{"compound": "3C-SiC", "space_group": "F-43m", "system": "Au on Si's site, 3C polytype, charge 0, spin 3/2, about Td symmetry, nucleus: Si with 4 C at 1.88 to 1.89 Å, 6.18 Å from the atom with the most spin, mean of 12 alike", "method": "DD-PBE0 on HSE06 geometries", "remark": "the isotropic part lacks core polarization", "A_iso(²⁹Si) [MHz]": -0.57, "axial component b of the ²⁹Si hyperfine tensor (A∥ = a + 2b) [MHz]": -0.33}
{"compound": "Si-I", "system": "tellurium substitutional paired with a gallium substitutional, charge 0, spin 1/2, about C3v symmetry, nucleus: Si with 4 Si at 2.35 to 2.36 Å, 5.77 Å from the atom with the most spin, mean of 6 alike", "method": "HSE", "remark": "the cell is far too small for this state; sensitive to the k-mesh; the isotropic part lacks core polarization", "A_iso(²⁹Si) [MHz]": -21.4, "axial component b of the ²⁹Si hyperfine tensor (A∥ = a + 2b) [MHz]": -0.31}